Calculated properties

[GGA-PBE] TiSi2O6 in C2, at 10 GPa: longest distance from O to its first shell of neighbours = 1.807 Å, change in volume = -23.11 %
[revTPSS] Ba2FeNbO6 (barium ferroniobate) in P4/mmm, +3% biaxial strain in the (001) plane (remark: not the ground state): net magnetic moment = 0.44 μB/atom